DFT results

Calculations on a zero-bias junction of FE Hf₀.₅Zr₀.₅O₂(001) (Pca2_1) with Nb-terminated NbN(111) on both sides (8 cation planes thick, ordered alloy, rock-salt NbN strained to fit the film, abrupt single-domain model, polarization counted from cubic fluorite, polarized from bottom to top, with one O moved from the film's outermost layer into the electrode at the top interface, one per 79 Å², neutral cell, planes counted from the interface that the polarization points away from) with r2SCAN+rVV10 (remark: not checked against measurements; an electrode reconstructed) yield a density of states at the Fermi level in cation plane 7 of 0.026 per eV per cation and a density of states at the Fermi level in cation plane 8 of 0.16 per eV per cation.

Calculations on a zero-bias junction of FE Hf₀.₅Zr₀.₅O₂(001) (Pca2_1) with N-terminated TiN(111) on both sides (8 cation planes thick, ordered alloy, rock-salt TiN strained to fit the film, abrupt single-domain model, polarization counted from cubic fluorite, with 1/2 O added for each outermost cation at its top interface, polarized toward the top interface, planes counted from the interface that the polarization points away from) with r2SCAN+rVV10 (remark: not checked against measurements; an electrode reconstructed) yield a density of states at the Fermi level in cation plane 7 of 1.2e-05 per eV per cation and a density of states at the Fermi level in cation plane 8 of 0.00021 per eV per cation.